Computed values

Task: estimate the HISS result for Hf-site Au in monoclinic HfO₂ (spin-polarized, total moment 0 μB at charge state +1 and 1 μB at charge state 0, not the lowest-energy structure but a metastable one at charge state 0) (remark: one charge is never the lowest (negative U); such values missed their lab check).
Answer: vertical PL energy, conduction band electron captured by the defect at q = +1 2.99 eV and optical ionization energy (vertical) for electron detrapping from charge 0 5.86 eV

Q: What does HSE06 give for an interstitial C atom adjacent to Ga on a lattice site in Si (spin-polarized, total moment 1 μB at charge state 0 and 0 μB at charge state -1, not the lowest-energy structure but a metastable one at charge state 0) (remark: such energies were too low in their lab check)?
A: The vertical PL energy, conduction band electron captured by the defect at q = 0 is 0.36 eV, the optical ionization energy (vertical) for electron detrapping from charge -1 is 0.57 eV, the vertical PL energy, valence band hole captured by the defect at q = -1 is 0.57 eV and the vertical optical transition energy for hole ionization at q = 0 is 0.78 eV.